Simulation summary

| Formula | Symmetry | System | Functional | Result |
|---|---|---|---|---|
| Cu₂PbGeS₂Se₂ | C2 | - | HSE12 | theoretical smallest valence-to-conduction band gap at the same k-point 2.581 eV |
| LiAgHgSiS4 | Pc | - | DFT-HSE06 | theoretical VBM–CBM gap 2.45 eV |
| Hg₄ZnSe₂Te₃ | R3m | shear strain of +3% between the [0001] and [11̄00] directions | SevenNet-0 (machine-learned potential) | E(ε) − E(0) 0.766 meV per atom; tangential stress 0.249 GPa |
| Cr₂HgN | Pmmn | keeping the Cr₂AuN lattice | DFT-r2SCAN | net spin moment 1.15 Bohr magnetons per atom |